Simulation summary

At the r2SCAN+D4 level, Ga₄CN₂O [I4̄2m, no. 121] (on the lattice of Al4CN2O) shows a wavenumber of the lowest-lying optical phonon at the Brillouin zone centre (negative if imaginary) of 175.6 cm⁻¹, a ⟨ε_∞⟩ of 5.442, a n_avg (long-wavelength limit, mean over directions) of 2.333 and a birefringence Δn (n_e − n_o) of -0.001.

According to r2SCAN+D3(BJ)-ATM, SnGeO₄ [Pmmm, no. 47] has a volume per atom of 10.7 Å^3/atom.

According to WC, Au2AgZn [P4/mmm] has a wavenumber of the lowest-lying optical phonon at the Brillouin zone centre (negative if imaginary) of 75.40 cm⁻¹.

According to HSE06+BSE, InAsO4 [I-4] has an E_b^exc of the direct-exciton ground state of 1.222 eV, a lowest optically allowed excitonic transition energy of 3.819 eV and a n at 589 nm including e–h interaction of 1.752.

At the HSE06+BSE level, β-cristobalite silicon(IV) oxide [I4̄2d, no. 122] (+2.4% shear strain between [110] and [001]) shows an E_b^exc of the direct-exciton ground state of 1.337 eV and a n at 589 nm including e–h interaction of 1.545. Experimentally, unstrained SiO2 (α-quartz, P3121) has an exciton binding energy of 0.6 eV (single crystal, approximate, absorption edge minus first exciton peak) and a refractive index of 1.5442 (at 589.2 nm).

At the PET-OMat-S (machine-learned potential) level, LaY₃Sb₂Se₂ [Pm, no. 6] shows a transverse sound velocity v_t of the polycrystalline aggregate of 2.366 km s⁻¹ and an elastic Debye temperature θ_D of 258.0 K.

According to TM, Mg2SiGeSb4 [I-4] has a m_e* of 0.37 m_e.

At the HSE level, beryllium monoxide [P4₂/mnm, no. 136] (-1% uniaxial strain along [110]) shows a unit cell dimension a of 4.578 Å, a c-axis lattice parameter of 2.683 Å, a crystallographic density D_x of 2.954 g/cc, a mean nearest-neighbour (NN) spacing of 1.611 Å, a min. Be–1NN distance of 1.608 Å and a longest Be–neighbour distance in the first coordination sphere of 1.661 Å. In experiments on unstrained BeO (rutile, P42/mnm), the density is 2.69 g/cm³ (high-temperature form, above about 2050 C). In experiments on unstrained BeO (β, P42/mnm), a = 4.75, c = 2.74 Å (high-temperature phase, prepared at 2100 C, X-ray diffraction).

According to GGA-PBEsol, Rb₃Cr₃TeS₅ [Cm, no. 8] has a net spin moment of 0.75 μ_B/atom.

At the r²SCAN level, GeSiCSn [P3m1, no. 156] (at 5 GPa) shows an electronic density of states near the Fermi level (within about 0.2 eV) of 0.031 states/eV per atom.

According to r²SCAN, CaAg₂Se₂ [P3̄m1, no. 164] (remark: doubtful) has a static dielectric constant ε_0 of 15.0.

According to mBEEF, Ba₂Zn₂SiPb [P6̄m2, no. 187] has a volume per atom of 30.6 Å^3/atom.

At the r²SCAN level, B₂NP [I4̄2d, no. 122] (+2% uniaxial strain along [100]) shows a wavenumber of the lowest-lying optical phonon at the Brillouin zone centre (negative if imaginary) of 407.2 cm⁻¹, a mean phonon thermal conductivity κ_ph at a temperature of 300 K of 161.2 W/m·K, a basal-plane (⊥ c) lattice thermal conductivity at T = 300 K of 165.3 W/m·K, a c-axis lattice thermal conductivity at 300 K of 153.0 W/m·K and an average lattice thermal conductivity of the isotopically pure crystal at 300 K of 173.2 W/m·K.

According to GGA-PBEsol, CdZn3Sn2O8 [R-3m] (remark: without LO-TO splitting) has a maximum zone-center phonon frequency (no LO-TO splitting) of 662 cm⁻¹.

At the SCAN+rVV10 level, HgCd₅S₃Se₃ [P3m1, no. 156] shows a volume per atom of 26.7 Å^3/atom.

According to M06, RbLi₂As [R3̄m, no. 166] has a calculated min. direct gap of 1.936 eV.

At the r²SCAN level, InGaN₂ [P3m1, no. 156] (at 6 GPa) shows a volume per atom of 13.0 Å^3/atom.

At the vdW-DF3-opt2 level, AlB2-type NbB2 [P6/mmm] (+1.6% biaxial strain in the (10-10) plane) (remark: without LO-TO splitting) shows a maximum zone-center phonon frequency (no LO-TO splitting) of 801 cm⁻¹.

At the GGA-PBEsol level, Mg₅Se₂STe₂ [Cm, no. 8] shows a static dielectric constant ε_0 of 7.7.

According to Stillinger-Weber (force field), CdZn₅Te₆ [R3m, no. 160] (remark: without LO-TO splitting) has a maximum zone-center phonon frequency (no LO-TO splitting) of 276 cm⁻¹.

According to HISS, TiPt₂Se₆ [P3̄m1, no. 164] (at 8 GPa) has an electronic density of states near the Fermi level (within about 0.2 eV) of 0.129 states/eV per atom.

According to r²SCAN, InAl2BN4 [P-42m] has a calculated energy gap of 2.54 eV.

At the GGA-PBEsol level, Co₄CdInGe₄ [C2/m, no. 12] shows an electronic density of states near the Fermi level (within about 0.4 eV) of 0.696 states/eV per atom, a modulus of rigidity (Hill average) of 44.21 GPa, a Young's modulus (Voigt–Reuss–Hill average) of 119.5 GPa, a Γ-point frequency of the computational cell's topmost phonon branch of 320.4 cm⁻¹, a ν_VRH of 0.351 and a longitudinal sound velocity v_l (polycrystalline) of 4.772 km s⁻¹.

At the GGA-PBEsol level, LaSi₂Al₂ [I4/mmm, no. 139] shows a formation energy from the elements of -0.44 eV/atom.